DFT results

Al4BSb5 (R3m)
functional: SCAN+rVV10
formation energy: 0.04 eV per atom

CaAl4 (I4/mmm)
functional: LDA
formation energy: -0.21 eV per atom

Ag₂LiAsTeSe₃ (#1)
functional: LDA
remark: doubtful: it includes the strain energy of another functional's geometry
formation energy: -0.16 eV per atom

Sr2TiRuO6 (Fm-3m)
functional: HSE06
formation energy: -2.57 eV per atom

TiAu₅ (#65)
functional: PBEsol
formation energy: -0.19 eV per atom

Ag₂CuIn (#44)
functional: PET-OMat-S (machine-learned potential)
remark: doubtful
formation energy: 0.02 eV per atom

RhCuAl₂ (#123)
functional: PET-OMAD-S (machine-learned potential)
formation energy: -0.66 eV per atom

fluorite-type mercuric fluoride
functional: HSE06
formation energy: -1.49 eV per atom
lab value: formation enthalpy -422.6 kJ/mol (fluorite (C1), 298.15 K)

Ag₇AuSn₂Sb₂ (#42)
functional: r²SCAN
formation energy: 0.05 eV per atom

Zn₂Cd₂OTe₃ (#5)
functional: MACE-MPA-0 (machine-learned potential)
formation energy: -0.63 eV per atom

BaGe2Sn3 (P6/mmm)
functional: r²SCAN
formation energy: -0.09 eV per atom

hexagonal zirconium monoxide
functional: PBEsol
formation energy: -2.79 eV per atom

Al2SiS (I-42d)
functional: r²SCAN
formation energy: -0.45 eV per atom

Cd₂HgS₃ (#186)
functional: LDA
formation energy: -0.53 eV per atom

SrTl (#221)
functional: r²SCAN
formation energy: -0.52 eV per atom

Ag2Pd3Sn2 (R3m)
functional: PET-OMAD-S (machine-learned potential)
formation energy: -0.34 eV per atom

Tl2PdF3Br (Amm2)
functional: SevenNet-l3i5 (machine-learned potential)
formation energy: -1.38 eV per atom

Mo3GaC2 (P63/mmc)
functional: PET-OMAD-S (machine-learned potential)
formation energy: -0.12 eV per atom

AgInSe₂O₈ (#12)
functional: MS2
remark: doubtful: it includes the strain energy of another functional's geometry
formation energy: -0.86 eV per atom

SrMg2Si2 (I4/mmm)
functional: MS2
remark: doubtful: it includes the strain energy of another functional's geometry
formation energy: -0.34 eV per atom

LaCu₄In (#216)
functional: WC
formation energy: -0.23 eV per atom

NbNi₃ (#221)
functional: r²SCAN
formation energy: -0.11 eV per atom
lab value: NbNi3 (δ): formation enthalpy -130 kJ/mol, or -0.33 eV/atom

ordered In₀.₆Al₀.₄P₀.₄Sb₀.₆ (#160)
functional: PET-MAD-S 1.6 (machine-learned potential)
formation energy: -0.26 eV per atom

Ca₂Li₃ (#164)
functional: PET-MAD-S 1.6 (machine-learned potential)
formation energy: 0.10 eV per atom